Simulation summary

LaOs4As12 (Im-3, No. 204); DFT (r2SCAN); cell volume per atom: 19 A^3/atom
Ta3Ti3WIr5 (Cmm2, No. 35), 2.5 GPa; DFT (r2SCAN); unit cell dimension a: 4.230 Å; length of lattice vector b: 12.73 Å; lattice constant c: 6.850 Å; mass per unit volume: 16.49 g/cc; average distance from each atom to its closest neighbor: 2.649 Å; shortest Ta–neighbor distance in the first coordination shell: 2.735 Å